- α-quartz SiO₂(0001) with a geminal silanol surface concentration of 9.7 × 10¹⁴ cm⁻², C atom (in C8H25N4Zr; bonded to 3 H and N; one of 8 alike) of reacted Zr(NMe2)4 (turned into C8H25N4Zr (with H from the slab, on O)), coverage 0.70 × 10¹⁴ cm⁻²: HSE06 ΔSCF on r2SCAN+rVV10 geometries (remark: its lab check passed, but had no case like this; other products may be lower) C 1s core-level binding energy (CLBE, from the surface's pre-adsorption vacuum level, aligned to one measured peak) 290.70 eV
- clean Ru(0001), C atom (bonded to 3 H and Si; one of 6 alike) of intact adsorbed SiMe3(NHSiMe3), coverage 0.99 × 10¹⁴ cm⁻²: RPBE ΔSCF on r2SCAN+rVV10 geometries (remark: its lab check passed, but had no case like this; at best metastable, as a reacted form is lower; the hole is probably overscreened in this small cell; a charge-transfer final state, so the main line may lie higher) C 1s core-level binding energy relative to E_F (calibrated against one experimental peak) 284.63 eV